DFT results

Crystal & Space group & Method & Bulk modulus B$_{0}$ [GPa] & expt. \\
\hline
Eu1 O8 Rb1 Se2 & C2/m, monoclinic & r2SCAN & 18 & - \\
Ca4 Ni1 Zn3 & Pmm2, orthorhombic & r2SCAN & 37 & - \\
Ca1 Pd1 Sn1 & Pnma, orthorhombic & r2SCAN & 73 & - \\
C1 P1 Sb2 Zr4 & P$\bar{3}$m1, trigonal & r2SCAN & 131 & - \\
Cs2HfMo3O12 & C2/c & r2SCAN & 25 & - \\
Ga4 Nb1 Rh5 & P4/mmm, tetragonal & r2SCAN & 220 & - \\
Ac2(CN2)S2 & C2/m & r2SCAN & 70 & - \\
Fe6PdPt & Cmmm & r2SCAN & 184 & - \\
Bi2 Br1 O4 Y1 & P4/mmm, tetragonal & r2SCAN & 74 & - \\
C15 CeNi$_{2}$ & - & r2SCAN & 134 & - \\
Hf4 Ir3 Pd1 & Pm, monoclinic & r2SCAN & 180 & - \\
Ag5 Pd1 & Cmmm, orthorhombic & r2SCAN & 114 & - \\
Pt5 Sb1 Si1 & P4/mmm, tetragonal & r2SCAN & 210 & - \\
Hf1 Ir2 Pd1 & P4/mmm, tetragonal & r2SCAN & 263 & - \\
CdO & R3m & r2SCAN & 107 & CdO (halite, Fm-3m): bulk modulus = 148 GPa (static compression) \\
Co1 Ge2 Hf6 & P$\bar{6}$2m, hexagonal & r2SCAN & 139 & - \\
MnP-type PtSi & - & r2SCAN & 189 & - \\
Sr2AuZn3Ge4 & P-4m2 & r2SCAN & 68 & - \\
Cr5 S8 Tl1 & C2/m, monoclinic & r2SCAN & 63 & - \\
N1 Ni2 Zr6 & C2/m, monoclinic & r2SCAN & 128 & - \\
CaPt3O4 & Pm-3n & r2SCAN & 208 & - \\
Al1 Ba12 Cu6 & Im$\bar{3}$, cubic & r2SCAN & 14 & - \\
Ba3 Sb1 & Pnma, orthorhombic & r2SCAN+rVV10 & 16 & - \\
In1 N1 Zr3 & C2/m, monoclinic & r2SCAN & 128 & - \\